First-principles data

According to r2SCAN+rVV10, a 180° ferroelectric domain wall lying in the (31$\bar{4}$0) plane of wurtzite ZnO (kinked IDB*, kink spacing 3½ cells, migrating by kink motion, -4% biaxial strain perpendicular to the polar axis) has a d$_{mean}$(Zn) inside a domain of 1.943 Å, a Zn mean bond length (domain wall) of 1.937 Å and a mean bond length about Zn atoms at the energy maximum along the wall-migration path of 1.934 Å.